Simulation summary

compound, space group, functional, computed smallest direct gap [eV]
Hf2SSe5Sn, P3m1, MGGAC, 1.862